DFT results

According to r²SCAN+rVV10, the band of the bend of CH bonded to two C and Rh (mixed with the bend of CH bonded to two C and Ru; the 6th highest in wavenumber of 6 such; 4 modes per cell) at the reacting site after the step RuCp2 → Ru(C5H5)* + C5H5* on bare Rh(111) (1.0 nm² cell) (remark: such values missed their lab check in r2SCAN+rVV10; the product may have lower forms) has a harmonic freq. (intensity-weighted avg.) of 788 cm⁻¹ and a harmonic band position after H → D exchange of 593 cm⁻¹.
According to DFT-PBEsol, the band of the antisymmetric C-H stretch of CH3 bonded to Si (4 modes per cell) at the reacting site after the step SiMe3* → SiMe2* + Me* (earlier: SiMe3(NMe2) dissociates at its bond to NMe2) on bare Al(111) (1.1 nm² cell) (remark: the product may have lower forms) has a mean length of the bonds involved in the stretch of 1.105 angstrom.